Computed values

Task: estimate the PBEsol result for the band of the antisymmetric deformation of CH3 bonded to C (2 modes per cell) at the reacting site after the step Si-H* + Ru(EtCp)(dmpd) → Si-Ru(EtCp)* + Hdmpd (dmpd = 2,4-dimethylpentadienyl) on H–Si(100)(2×1) with one Si–H bond per dimer atom (computational cell 1.2 nm² in area) (remark: the product may have lower forms).
Answer: harmonic wavenumber (intensity-weighted mean) 1412 cm-1

Task: estimate the PBEsol result for the band of the O-H stretch of weakly hydrogen-bonded OH bonded to Si (one mode per cell) at the reacting site before the step O-HfCl3* + H2 → O-HfHCl2* + HCl (earlier: HfCl4 binds at O-H and loses Cl as HCl) on α-cristobalite SiO2(101) surface with 4.9 single silanol groups per nm² (computational cell 1.6 nm² in area) (remark: such values missed their lab check in r2SCAN+rVV10).
Answer: harmonic wavenumber 3578 cm-1

Task: estimate the PBEsol result for the band of the torsion of CH3 bonded to C (one mode per cell) at the reacting site after the step N-H* + Mo(NtBu)2(NMe2)2 → N-Mo(NtBu)2(NMe2)* + HNMe2 on (0001) surface of β-Si3N4 bearing 6.0 NH2 and 6.0 NH per square nanometer (computational cell 1.5 nm² in area) (remark: such values missed their lab check in r2SCAN+rVV10; the product may have lower forms).
Answer: harmonic wavenumber 271 cm-1

Q: What does PBEsol give for the band of the rock of CH3 bonded to Si (the highest in wavenumber of 3 such; 3 modes per cell) at the reacting site after the step O-H* + SiMe3(NMe2) → O-SiMe3* + HNMe2 on amorphous HfO2 surface model (OH coverage = 6.7 nm⁻²) (computational cell 1.2 nm² in area) (remark: such values missed their lab check in r2SCAN+rVV10; one small patch, and a learned potential made the glass; the product may have lower forms)?
A: The harmonic wavenumber (intensity-weighted mean) is 819 cm-1.